Calculated properties

With DFT-r2SCAN, we obtain for an In atom (with a share of the trapped electrons; neighbours O at 2.08, 2.30, 2.40 and 2.42 Å; nearest metal Zn at 2.78 Å; 4.0 Å from the defect) at interstitial H (charge -1; as a hydroxyl; nearest metals Ga at 2.4 Å, Zn at 2.5 Å, Ga at 2.6 Å, Zn at 2.6 Å and Zn at 3.0 Å) in low-density amorphous InGaZnO4 (5.24 g/cm³) (remark: not checked against measurements; a learned potential made the glass; metals trap two of the electrons, and in HSE06 such forms are almost never as stable as charge +1; includes a lasting rearrangement of the glass; without the cell's charged background, about 0.2 eV higher per unit of positive charge; with the core hole its sign may differ) an initial-state In 1s binding-energy shift (relative to its element's mean in the defect-free film) of 0.40 eV and an initial-state In 1s binding-energy shift (relative to the same atom without the defect) of 0.37 eV. With DFT-r2SCAN, we obtain for an In atom (bonded to 5 O; 3.73 Å from the defect) at interstitial H (charge -1; as a hydroxyl; nearest metals Ga at 2.2 Å, Zn at 2.2 Å, Ga at 2.5 Å, Zn at 2.6 Å and In at 3.1 Å) in amorphous In-Ga-Zn oxide (In:Ga:Zn = 4:2:3) (remark: not checked against measurements; a learned potential made the glass; metals trap two of the electrons, and in HSE06 such forms are almost never as stable as charge +1; includes a lasting rearrangement of the glass; without the cell's charged background, about 0.2 eV higher per unit of positive charge; with the core hole its sign may differ) an initial-state In 1s binding-energy shift (relative to its element's mean in the defect-free film) of 0.13 eV and an initial-state In 1s binding-energy shift (relative to the same atom without the defect) of 0.08 eV.